Computed values

Formula	Space group	Method	Remark	Volume per atom [Å³ per atom]
Au2AgZn	#12	SevenNet-0 (machine-learned potential)	doubtful: it relaxed to a cell whose proportions differ from the given one's by over 8%	17.3